DFT (r2SCAN) predicts that Ga2ZnPd4Sc [Immm] has a volume of 15.1 Å³/atom.

r²SCAN+D3(BJ) gives C10H10Cl4N2Pt [C2/m] a lowest optical phonon at the zone centre (negative if imaginary) of 46.71 cm⁻¹.

DFT (r2SCAN) predicts that Cd3Ag2Au4 [C2/m] ((010) biaxial strain, ε = -0.8%) has a volume of 18.6 Å³/atom.

PET-OMat-S (machine-learned potential) predicts that Co2Pt5Ni3Si5 [R3m] has a volume of 14.6 Å³/atom.

DFT (r2SCAN) predicts that TaO2 [I41/a] (+1.5% shear strain between [110] and [001]) has an electron effective mass of 1.41 m_e.

rev-vdW-DF2 predicts that V2ZrHfSe8 [P2/m] has a shortest distance from Hf to its first shell of neighbours of 2.647 Å and a longest distance from Hf to its first shell of neighbours of 2.649 Å.

DFT (r2SCAN) predicts that PdCu6Ge [P-6m2] has a formation energy of -0.05 eV/atom.

rigid-ion Morse (force field) predicts that Sc2MnTiO6 [R3] has a lowest optical phonon at the zone centre (negative if imaginary) of 166.5 cm⁻¹.

DFT-PBEsol predicts that Ag2SrGeSi [I4mm] has a lattice constant a of 4.379 Å, a lattice constant c of 10.52 Å, a density of 6.652 g/cm³ and a mean distance to the nearest neighbour of 2.649 Å.

HSE12 predicts that TaNi2B4 [Immm] has a calculated band gap of 0.00 eV.

r²SCAN+D3(BJ) predicts that C16H10HgN4S4 [C2] (-0.8% biaxial strain in the (001) plane) has a calculated band gap of 2.68 eV.

r²SCAN+D3(BJ) predicts that C12H18Cd2Cl4N6Te2 [P-1] has a bulk modulus of 12 GPa.

DFT (r2SCAN) gives CoZnCsH6 [P312] a lowest optical phonon at the zone centre (negative if imaginary) of 50.32 cm⁻¹.

DFT-PBEsol gives NbBi2CsSe6 [C2/m] a volume of 32.4 Å³/atom.

PBEsol+DMFT gives Bi2MnBa3O9 [P-3m1] a largest lasting moment of a d shell in the paramagnet of 3.272 μB and a largest instantaneous moment of a d shell of 3.462 μB.

DFT-PBEsol gives CoMoIrRh [Pmmm] a volume of 13.2 Å³/atom.